Calculated properties

- bare TiN(100) slab, Mo(CO)6 adsorbed on a full inhibitor layer of trimethoxy(propyl)silane (bound by Si(nPr)(OMe)3 → SiC5H13O2* + CH3O*; 1.7 per nm²), less one molecule per cell,, surface cell area 1.78 nm²: r²SCAN+rVV10 (remark: the adsorbed precursor has a lower state, perhaps behind a barrier) d_min(O_molecule–Ti_surface) 2.29 Å, z(Mo, precursor) − z(top heavy atom, undisturbed layer) 0.1 Å, net molecular charge in the adsorbed state (Bader partitioning) -0.59 e